| Compound | Symmetry | System | Method | Remark | Result |
|---|---|---|---|---|---|
| MnFe | Cmmm | +2.4% biaxial strain in the (010) plane | r²SCAN | doubtful: it relaxed to a cell whose proportions differ from the given one's by over 8% | mean density of states in a window of roughly ±0.2 eV centred on E_F 0.686 states/eV per atom; spin polarization near E_F -53.74 %; largest local spin magnetic moment μ_spin 3.695 Bohr magnetons; strain energy E_s 6.705 meV per atom; mean in-plane stress (negative in compression) -1.091 GPa |
| Ti-Cu-W-Ru compound Ti2Cu2WRu3 | P4mm, No. 99 | - | GGA-PBEsol | - | mean density of states in a window of roughly ±0.2 eV centred on E_F 0.677 states/eV per atom; VRH shear modulus G 92.89 GPa; Young's modulus (Voigt–Reuss–Hill average) 244.9 GPa; C11 294.5 GPa; C12 168.6 GPa; C13 191.8 GPa |
| Na-Ba-Cd-Bi compound NaBaCdBi | P4/nmm, No. 129 | - | r²SCAN | - | mean density of states in a window of roughly ±0.2 eV centred on E_F 0.330 states/eV per atom |
| Ru-Al compound RuAl2 | Fm-3m, No. 225 | at the lattice parameters of PtAl2 | LDA (VWN) | - | mean density of states in a window of roughly ±0.2 eV centred on E_F 0.432 states/eV per atom; Fermi velocity averaged over the Fermi surface 7.324 10⁵ m/s |